- individual copper adatom on a two-monolayer pseudomorphic niobium film on W(110): r2SCAN+rVV10 (remark: not checked against measurements; the added element's arrangement is assumed) Ed (hopping, easiest direction) 0.258 eV
- a single F adatom on bare β-Mo2N(001): rev-vdW-DF2 (remark: the same calculation in r2SCAN+rVV10 missed its lab check on barriers) Ed (hopping, easiest direction) 0.349 eV
- cobalt adatom on osmium (0001): GGA-PBEsol (remark: the same calculation in r2SCAN+rVV10 missed its lab check on barriers) Ed (hopping, easiest direction) 0.392 eV
- single Ru adatom on a 1-ML pseudomorphic Zn overlayer on Cu(111): RPBE (remark: not checked against measurements; the adatom is metastable, as it's lower once it enters or rearranges the surface; functionals disagree on its spin; the added element's arrangement is assumed) Ed (hopping, easiest direction) 0.417 eV
- a single Cu adatom on Ir(111) with a quarter monolayer of S: r2SCAN+rVV10 (remark: not checked against measurements; the added element's arrangement is assumed) Ed (hopping, easiest direction) 0.304 eV
- single W adatom on uncoated InP(110): HSE06//r2SCAN+rVV10 (remark: the same calculation in r2SCAN+rVV10 missed its lab check on barriers; the adatom is metastable, as it's lower once it enters or rearranges the surface; it may sink or react before it hops; it lies within the top layers, so is no ordinary adatom; the program warned about an electronic state; assumes that the spin changes freely along the path) Ed (hopping, easiest direction) 0.871 eV
- a single Ru adatom on Co(0001) with Ir in a quarter of its top layer: r2SCAN+rVV10 (remark: not checked against measurements; the added element's arrangement is assumed) Ed (hopping, easiest direction) 0.405 eV
- lone Ir adatom on 3% biaxially compressed Ta(110): RPBE (remark: not checked against measurements) Ed (hopping, easiest direction) 0.722 eV
- isolated Cu adatom on one pseudomorphic Cu layer grown on Mo(110): GGA-PBEsol (remark: not checked against measurements; it's partly embedded in the top layer; the added element's arrangement is assumed) Ed (hopping, easiest direction) 0.428 eV, exchange-mechanism migration barrier of the adatom at the surface 0.139 eV
- fluorine adatom on aluminum (111): GGA-PBEsol (remark: the same calculation in r2SCAN+rVV10 missed its lab check on barriers) Ed (hopping, easiest direction) 0.182 eV
- single Ru adatom on Ru(0001) under 1.5% biaxial compressive strain: RPBE (remark: not checked against measurements; functionals disagree on its spin) Ed (hopping, easiest direction) 0.454 eV
- single Ta adatom on bare θ-TaN(0001), ending in Ta: rev-vdW-DF2 (remark: the same calculation in r2SCAN+rVV10 missed its lab check on barriers) Ed (hopping, easiest direction) 0.198 eV